Computed values

Cd4HgSe5 [R3m]; PBEsol; lowest q = 0 optical phonon frequency ν_opt (minus sign if imaginary): 19.96 cm⁻¹